First-principles data

Ni3CrSe2S2 [Cmm2]; r2SCAN with spin–orbit coupling; anisotropy constant K: 0.014 MJ/m³; magneto-crystalline anisotropy energy E_MCA: 0.0033 meV per magnetic atom
TcI₂Cl₂ [Immm]; r2SCAN with spin–orbit coupling; orbital magnetic moment of technetium with spins along the b axis: 0.051 μB; orbital moment per Tc atom (M ∥ a): 0.045 μB
intermetallic VCo₅Al₄ [P4/mmm]; r2SCAN with spin–orbit coupling; anisotropy constant K: 0.043 MJ/m³; magneto-crystalline anisotropy energy E_MCA: 0.0063 meV per magnetic atom
Li8Nb2O9 [P-1], Gd on Li's site, site 2i at 0.29 0.63 0.05; r2SCAN with HSE06 band edges (remark: further charges may be stable; 4f levels left out); E_CBM - E(2+/+): 0.79 eV; donor ionization energy (+/0): 0.51 eV
VWRhPt [Pmmm]; DFT (r2SCAN); zz component of the W electric-field-gradient tensor in its principal axis system: 1.89 ×10²¹ V/m²; quadrupole asymmetry parameter for tungsten: 0.83
Cu₂CdSnTe₂Se₂ [Fmm2]; r2SCAN+rVV10; root-mean-square displacement of Cu along one axis at 0 K: 0.055 angstrom; root-mean-square displacement of Cd along one axis at 0 K: 0.047 angstrom; root-mean-square displacement of Sn along one axis at 0 K: 0.040 angstrom; root-mean-square displacement of Te along one axis at 0 K: 0.041 angstrom; root-mean-square displacement of Se along one axis at 0 K: 0.045 angstrom
La₅V₃O₇Se₆ [Pmmn]; DFT (r2SCAN); average Bader volume per La atom: 18.8 Å^3; average Bader volume per V atom: 9.2 Å^3; average Bader volume per O atom: 12.9 Å^3; average Bader volume per Se atom: 27.3 Å^3
mercury palladium neptunium oxide Hg₂PdNpO₆ [C2/m]; r2SCAN+U; zz component of the Hg electric-field-gradient tensor in its principal axis system: -29.6 ×10²¹ V/m²; quadrupole asymmetry parameter for mercury: 0.71; absolute value of eQV_zz/h at the mercury nucleus: 277 MHz; highest Hg NQR frequency: 150 MHz
vertical Bi₂Se₃/phosphorene heterostructure of monolayers; r2SCAN+rVV10 (remark: unreliable, as it has next to no gap); interface dipole Δ: 0.019 eV
AgCu₂SbS₄ [I-42m]; HSE06 with spin–orbit coupling; 600 K conductivity-to-relaxation-time ratio (undoped): 0.0029 ×10¹⁸ per Ω m s; 900 K conductivity-to-relaxation-time ratio (undoped): 0.058 ×10¹⁸ per Ω m s
A-site-ordered spinel CuInCr₄S₈; r2SCAN with spin–orbit coupling; chromium orbital moment m_orb for S ∥ c: -0.017 μB; orbital moment per Cr atom (M ∥ a): -0.017 μB
bismuth nickel chromium oxide BiNiCrO₅ [P-1]; DFT (r2SCAN); Curie temperature T_C: 100 K; D_sw: 255 meV Å²; exchange stiffness: 0.98 pJ/m
intermetallic Ba₂Pt₂Au [Immm]; DFT (r2SCAN); zz component of the Au electric-field-gradient tensor in its principal axis system: -37.6 ×10²¹ V/m²; quadrupole asymmetry parameter for gold: 0.80; absolute value of eQV_zz/h at the gold nucleus: 497 MHz; highest Au NQR frequency: 274 MHz
Cu(O₂)F₂ [C2/m]; r2SCAN+rVV10 shifted to the HSE06 gap; refractive index for 589 nm light polarised at an angle of 42° to the a-axis: 1.41; index of refraction at 589 nm for light polarized almost perpendicular to the ac-plane: 1.55; refractive index at 589 nm at 45° to the c axis: 1.62
strontium bismuth copper sulfide SrBiCuS₃ [P2₁/m]; DFT (r2SCAN); polaron effective mass m*_p (electron): 0.86 m_e
MgV4O10 [Amm2]; r2SCAN+U; RMS atomic displacement (Mg, a axis, 298 K): 0.121 angstrom; RMS atomic displacement (Mg, b axis, 298 K): 0.083 angstrom; root-mean-square displacement of magnesium along the c axis at 298 K: 0.092 angstrom; RMS atomic displacement (V, a axis, 298 K): 0.070 angstrom; RMS atomic displacement (V, b axis, 298 K): 0.084 angstrom; root-mean-square displacement of vanadium along the c axis at 298 K: 0.103 angstrom
RbHgClF₂ [P4/mmm]; DFT (r2SCAN); zz component of the Hg electric-field-gradient tensor in its principal axis system: 3.84 ×10²¹ V/m²; quadrupole asymmetry parameter for mercury: 0.00
intermetallic Y₆Rh₅Au [Cmmm]; DFT (r2SCAN); zz component of the Au electric-field-gradient tensor in its principal axis system: 1.25 ×10²¹ V/m²; quadrupole asymmetry parameter for gold: 0.38; absolute value of eQV_zz/h at the gold nucleus: 16.5 MHz; highest Au NQR frequency: 8.48 MHz
GdYO₂Br₂ [P4mm]; r2SCAN with spin–orbit coupling; gadolinium orbital moment m_orb for S ∥ c: 0.017 μB; orbital moment per Gd atom (M ∥ a): 0.015 μB
Ag₆SiO₄(SeO₄) [I4₁/amd]; r2SCAN with spin–orbit coupling (remark: The undoped crystal's own electrons and holes change the coefficient by 10 μV/K or more up to 10²⁰ per cm³ at 300 K, up to 10²⁰ at 600 K and up to 10²¹ at 900 K, and the second set's often at heavier doping and lower temperature too. Those values, of which some even have their sign reversed, hang on the gap, and on giving electrons and holes the same relaxation time. r2SCAN can close a real gap. HSE06 gives these bands a gap of 0.81 eV); conductivity-to-relaxation-time ratio (undoped, c direction, 300 K): 1.0 ×10¹⁸ per Ω m s
F-43m CdS(110) on F-43m CdSe(110); r2SCAN+rVV10 with HSE06 band edges (remark: this method missed its lab check); barrier height for holes going from CdS to CdSe: -0.53 eV; barrier height for electrons going from CdSe to CdS: 0.19 eV
AuCrS4 [P2/m], 197Au Mössbauer spectrum; DFT (r2SCAN); QS(Au): 2.21 mm/s; zz component of the Au electric-field-gradient tensor in its principal axis system: 20.1 ×10²¹ V/m²; quadrupole asymmetry parameter for gold: 0.50
Fe2Zn5 [P4/mbm]; r2SCAN with spin–orbit coupling; iron orbital moment m_orb for S ∥ c: 0.065 μB; orbital moment per Fe atom (M ∥ a): 0.053 μB
film of tetragonal Sr₂TiO₄ (001) on monoclinic Bi₂O₃ (10-1); r2SCAN+rVV10 with HSE06 band edges (remark: this method missed its lab check); barrier height for electrons going from Bi₂O₃ to Sr₂TiO₄: -0.22 eV